Formula & Symmetry & Case & Theory & Result \\
\hline
MAX-phase GaTa$_{2}$C & - & -1.2% biaxial strain in the (0001) plane & HISS+SOC & mean density of states in a window of roughly ±0.2 eV centred on E$_{F}$ 0.312 states/eV per atom; strain energy 4.632 meV/atom; mean in-plane stress σ$_{∥}$ (positive = tensile) -4.589 GPa \\
TiV$_{2}$SiC$_{4}$ & No. 156 & +2.25% uniaxial strain along [0001], other dimensions held & PBEsol & mean density of states in a window of roughly ±0.2 eV centred on E$_{F}$ 0.550 states/eV per atom; strain energy 5.669 meV/atom; uniaxial normal stress (compression negative) 6.962 GPa \\